Computed values

bilayer with PtO₂ on top of InSe | r2SCAN+rVV10 | binding energy E_b: 14.0 meV/Å² | vdW gap width: 3.01 Å | interface dipole: 0.138 eV